Crystal	Symmetry	System	Functional	Remark	Phonon MFP at 50% thermal conductivity accumulation [nm]
ZnInGaO4	R3m	Er on Zn's site, ordered model, charge +1, no free-carrier scattering, 1e20 defects/cm³, 300 K, relaxation-time approximation	PBEsol (partly with r2SCAN force constants) + T-matrix and Boltzmann transport	the same calculation in r2SCAN missed its lab check on dopants that give free carriers; the defect's scattering is probably a little low; the real, disordered material conducts heat much less well	170